Simulation summary

## rock-salt MgO(100)/cubic ErAuSn(100) stack
r2SCAN+rVV10 results
work of separation: 0.59 J m⁻²
shortest distance across the interface: 2.41 Å
interfacial dipole energy: -0.96 eV

## TiN(001) deposited on layered boron nitride-type BN(0001)
r2SCAN+rVV10 results
remark: this method failed its lab check
work of separation: 0.51 J m⁻²
work of adhesion Wad (at most 2γ_metal): 0.51 J m⁻²
contact angle: 136 °